First-principles data

Pt2TiO6 (space group P42/mnm), temperature: 300, mass of: Ti, mass: 195.1 by Boltzmann equation in r2SCAN+U, with Ti's mass set to 195.1 → share of the lattice thermal conductivity that is tunnelling between modes at 300 K by the Boltzmann equation in r2SCAN+U, with one element's mass changed 1.46 %, share of the heat-carrying phonons' scattering that is by four-phonon collisions at 300 K by the Boltzmann equation in r2SCAN+U, with one element's mass changed 4.9 %, free path beyond which half of the heat is carried at 300 K by the Boltzmann equation in r2SCAN+U, with one element's mass changed 81.0 nm, lattice thermal conductivity along a at 300 K by the Boltzmann equation in r2SCAN+U, with one element's mass changed 22.33 W/(m K), lattice thermal conductivity along b at 300 K by the Boltzmann equation in r2SCAN+U, with one element's mass changed 22.33 W/(m K), lattice thermal conductivity along c at 300 K by the Boltzmann equation in r2SCAN+U, with one element's mass changed 24.69 W/(m K)
CuCoO2 delafossite, temperature: 300, mass of: Co, mass: 27.0 by Boltzmann equation in r2SCAN+U, with Co's mass set to 27 → share of the lattice thermal conductivity that is tunnelling between modes at 300 K by the Boltzmann equation in r2SCAN+U, with one element's mass changed 0.10 %, share of the heat-carrying phonons' scattering that is by four-phonon collisions at 300 K by the Boltzmann equation in r2SCAN+U, with one element's mass changed 12.6 %, free path beyond which half of the heat is carried at 300 K by the Boltzmann equation in r2SCAN+U, with one element's mass changed 123.2 nm, lattice thermal conductivity along a at 300 K by the Boltzmann equation in r2SCAN+U, with one element's mass changed 122.19 W/(m K), lattice thermal conductivity along b at 300 K by the Boltzmann equation in r2SCAN+U, with one element's mass changed 122.19 W/(m K), lattice thermal conductivity along c at 300 K by the Boltzmann equation in r2SCAN+U, with one element's mass changed 88.55 W/(m K)
rhodium orthovanadate (space group Cmcm), temperature: 300, grain: 50, mass of: Rh, mass: 204.0 by Boltzmann equation in r2SCAN+U, with Rh's mass set to 204 → share of the lattice thermal conductivity that is tunnelling between modes at 300 K by the Boltzmann equation in r2SCAN+U, with one element's mass changed 0.35 %, share of the heat-carrying phonons' scattering that is by four-phonon collisions at 300 K by the Boltzmann equation in r2SCAN+U, with one element's mass changed 3.8 %, free path beyond which half of the heat is carried at 300 K by the Boltzmann equation in r2SCAN+U, with one element's mass changed 187.0 nm, lattice thermal conductivity along a at 300 K by the Boltzmann equation in r2SCAN+U, with one element's mass changed 29.54 W/(m K), lattice thermal conductivity along b at 300 K by the Boltzmann equation in r2SCAN+U, with one element's mass changed 28.86 W/(m K), lattice thermal conductivity along c at 300 K by the Boltzmann equation in r2SCAN+U, with one element's mass changed 47.56 W/(m K)
NaAgCu2O4 (space group C2/m), temperature: 300, mass of: Ag, mass: 23.0 by Boltzmann equation in r2SCAN+U, with Ag's mass set to 23 → share of the lattice thermal conductivity that is tunnelling between modes at 300 K by the Boltzmann equation in r2SCAN+U, with one element's mass changed 2.79 %, share of the heat-carrying phonons' scattering that is by four-phonon collisions at 300 K by the Boltzmann equation in r2SCAN+U, with one element's mass changed 15.6 %, free path beyond which half of the heat is carried at 300 K by the Boltzmann equation in r2SCAN+U, with one element's mass changed 16.0 nm, lattice thermal conductivity along a at 300 K by the Boltzmann equation in r2SCAN+U, with one element's mass changed 2.72 W/(m K), lattice thermal conductivity along b at 300 K by the Boltzmann equation in r2SCAN+U, with one element's mass changed 31.91 W/(m K), lattice thermal conductivity along c at 300 K by the Boltzmann equation in r2SCAN+U, with one element's mass changed 3.74 W/(m K)